DFT results

MoB3 in R-3m, +2.4% biaxial strain in the (0001) plane by SCAN+rVV10 -> density of states within about 0.2 eV of the Fermi level 0.108 states/eV per atom, energy relative to the unstrained cell 19.28 meV/atom, mean in-plane stress, positive in tension 13.77 GPa
Ba2Zn3 in P-3m1 by HSE06 -> density of states within about 0.2 eV of the Fermi level 0.632 states/eV per atom
hexagonal Zr6PtAl2 in P-62m by vdW-DF-cx -> density of states within about 0.2 eV of the Fermi level 1.101 states/eV per atom
TaNiSi in P-62m, on the lattice of ZrNiSi by r2SCAN+rVV10+SOC -> density of states within about 0.2 eV of the Fermi level 0.809 states/eV per atom
tetragonal RuPt2Li in P4/mmm by HSE06 -> density of states within about 0.2 eV of the Fermi level 0.663 states/eV per atom, mean Fermi velocity 4.726 10⁵ m/s
triclinic Sr2MoWO6 in P-1 by PBEsol -> density of states within about 0.2 eV of the Fermi level 0.378 states/eV per atom
orthorhombic ZrPtPdZn in Imm2, constrained to the ZrPtNiZn lattice by HSEsol -> density of states within about 0.2 eV of the Fermi level 0.451 states/eV per atom, mean Fermi velocity 6.114 10⁵ m/s
tetragonal MgNb2Ni3 in P4/mmm, (001) in-plane biaxial strain of -0.8% by MGGAC -> density of states within about 0.2 eV of the Fermi level 0.649 states/eV per atom